First-principles data

r²SCAN run on monoclinic HfO2 (#14), V(Hf)–H(i) complex, N↑ − N↓ equivalent to 1 μB at q = -2 and 0 μB at q = -3 (remark: one charge is never the lowest (negative U); from an extrapolated curve; such barriers missed their lab check, and real ones can be far lower) finished: Marcus electron-capture barrier, q = -2 = 1.28 eV